First-principles data

Compound  Space group  Theory  Imaginary part of the dielectric constant due to interband transitions at 0.5 eV  Imaginary part of the dielectric constant due to interband transitions at 0.75 eV  Imaginary part of the dielectric constant due to interband transitions at 1 eV  Imaginary part of the dielectric constant due to interband transitions at 1.25 eV  Imaginary part of the dielectric constant due to interband transitions at 1.5 eV  Imaginary part of the dielectric constant due to interband transitions at 2 eV
Y6C2AsS3  C2/m, #12  r2SCAN  3.8  0.62  0.34  0.41  1.5  5.7
D022 Al3Nb  -  r2SCAN  8.2  11  12  12  13  29